1. Zr2RuPtSb2 (space group I-42d): r2SCAN+SOC (remark: The undoped crystal's own electrons and holes change the coefficient by 10 μV/K or more up to 10¹⁸ per cm³ at 900 K, and the second set's often at heavier doping and lower temperature too. Those values hang on the gap, and on giving electrons and holes the same relaxation time. HSE06 gives these bands a gap of 1.59 eV) undoped conductivity over relaxation time (600 K) 2.3e-05 ×10¹⁸ per Ω m s, undoped conductivity over relaxation time (900 K) 0.0036 ×10¹⁸ per Ω m s
2. Sr3As4 (space group Fdd2): HSE06+SOC undoped conductivity over relaxation time (600 K) 0.00015 ×10¹⁸ per Ω m s, undoped conductivity over relaxation time (900 K) 0.011 ×10¹⁸ per Ω m s
3. Ag2ZnO4 (space group I41/a): r2SCAN+SOC (remark: The undoped crystal's own electrons and holes change the coefficient by 10 μV/K or more up to 10¹⁹ per cm³ at 900 K, and the second set's often at heavier doping and lower temperature too. Those values, of which some even have their sign reversed, hang on the gap, and on giving electrons and holes the same relaxation time. r2SCAN usually makes a gap too narrow. HSE06 gives these bands a gap of 2.18 eV) undoped conductivity over relaxation time (600 K) 0.00095 ×10¹⁸ per Ω m s, undoped conductivity over relaxation time (900 K) 0.039 ×10¹⁸ per Ω m s
4. Ca3SnTe4 (space group P4/mmm): r2SCAN+SOC (remark: The undoped crystal's own electrons and holes change the coefficient by 10 μV/K or more up to 10¹⁸ per cm³ at 900 K, and the second set's often at heavier doping and lower temperature too. Those values hang on the gap, and on giving electrons and holes the same relaxation time. r2SCAN usually makes a gap too narrow. HSE06 gives these bands a gap of 0.86 eV) undoped conductivity over relaxation time (600 K) 0.015 ×10¹⁸ per Ω m s, undoped conductivity over relaxation time (900 K) 0.22 ×10¹⁸ per Ω m s